First-principles data

According to HSE06@PBE, a sheet of BiOF (bismuth oxyfluoride) has a computed band gap of 5.18 eV.
According to HISS, SnPbAs2 [R3m] (on the lattice of SnSbAs2) has a computed band gap of 0.00 eV.
At the r2SCAN+D3(BJ)-ATM level, Ge2H6O2Se [Cmcm] (remark: without LO-TO splitting) shows a top optical phonon of 2226 cm⁻¹.
According to DFT-LDA, C4H6N4O3Se2 [P-1, #2] (keeping the C4H6N4O3S2 lattice) has a computed band gap of 3.00 eV.
According to SevenNet-0 (machine-learned potential), C3GeSi3 [R3m, #160] has a lowest optical phonon at the zone centre (negative if imaginary) of 19.00 cm⁻¹.
At the DFT-LDA level, C6H4BBrO2 [C2/c, #15] (-2.25% (001) biaxial strain, out-of-plane dimension fixed) shows a mean electron mass of 1.49 electron masses.
At the GGA-PBEsol level, Mo6Nb [Fmmm, #69] shows a volume of 15.6 Å³ per atom.
According to HISS, MnGe4S5 [I4] (remark: not the ground state) has a volume of 21.3 Å³ per atom.
At the r2SCAN meta-GGA level, LaScO3 (lanthanum scandate) [Imma, #74] shows an energy of formation of -3.87 eV per atom.
At the GGA-PBEsol level, Al2C2TaZr3 [P-3m1, #164] shows a density of states within about 0.4 eV of the Fermi level of 0.412 states/eV per atom.
At the HSE06 hybrid DFT level, Au2InSb [P21/m, #11] (remark: doubtful: it includes the strain energy of another functional's geometry) shows an energy of formation of -0.09 eV per atom.
According to HSE06 hybrid DFT, a sheet of Br3In2P3Si2 has a mean distance to the nearest neighbour of 2.274 Å, a height between the outermost atoms of 4.035 Å, a lattice constant a of 6.833 Å and a mean distance from the In site to its 3 nearest neighbours of 2.481 Å.